compound; symmetry; functional; remark; average electron effective mass [m0]
MgCdZn2Se4; Pmm2, No. 25; DFT (PBEsol); -; 0.11
AlGa3S6; P1, No. 1; DFT (PBEsol); -; 0.26
Al4PAs3; Pm, No. 6; r2SCAN meta-GGA; doubtful; 0.32
CaPb4S5; Immm; DFT (PBEsol); -; 0.25
Ag3AuC4N4S4; Pm, No. 6; DFT (PBEsol); -; 0.70
SrPdH2; R-3m, No. 166; rSCAN; -; 0.27
Cd7S5Te2; R3m, No. 160; HSE06 hybrid DFT; -; 0.14
RaSe2; C2/c, No. 15; r2SCAN meta-GGA; doubtful; 0.31
BaPdO3; P63/mmc, No. 194; TASK; -; 1.31
SnSi5C6; P3m1; DFT (PBEsol); -; 0.44
YPdP; F-43m, No. 216; TPSS; -; 0.43
BAl4Sb5; Cm, No. 8; OFR2; -; 0.28
KRbTl2O2; Cm, No. 8; r2SCAN meta-GGA; -; 0.42
ScGaF6; R-3, No. 148; HLE17; -; 2.61
Li2GaF5; P4/mmm, No. 123; HSE06 hybrid DFT; -; 0.65
Ga3Al4Sb7; I-4m2, No. 119; DFT (PBEsol); -; 0.06
Cs2Ac2SeS3; Pm, No. 6; r2SCAN meta-GGA; doubtful; 0.55
BaAgBiTe3; P21/m, No. 11; DFT (PBEsol); -; 0.21
KTlAgTaSe4; I222, No. 23; TM; -; 0.81
NaYOsH6; F-43m, No. 216; DFT-LDA; -; 0.64
Ba2MgSe2Cl2; I4/mmm, No. 139; TASK; -; 0.75
Rb2Pb2S3; C2/m; HISS; -; 0.79
Rb2NaRhI6; P-3m1, No. 164; DFT (PBEsol); doubtful; 0.74
BeMg3Te2S2; Cm, No. 8; r2SCAN meta-GGA; doubtful; 0.51